double-layer MnSb2Te4 by r2SCAN+rVV10 (remark: this method failed a lab check: work of separation) → work of separation W_sep 0.316 J/m²